Calculated properties

HSE06@PBE gives a sheet of Bi2BrCl2I3 (remark: doubtful) a conduction band minimum below the vacuum level of 3.81 eV.
PBE predicts that the (11-20) surface of Cd5S3Se2 (R3m) (4.2 Å film) has a conduction band minimum below the vacuum level of 3.77 eV.
r2SCAN+D3(BJ) predicts that a (0 1 0) slab of Al₃NPSb (Cm, no. 8) (t_film = 3.6 Å) has a conduction band minimum below the vacuum level of 3.63 eV.
LDA gives a 2D sheet of BiSbTe₃ (R3m, no. 160) (2 layers thick) a conduction band minimum below the vacuum level of 4.65 eV.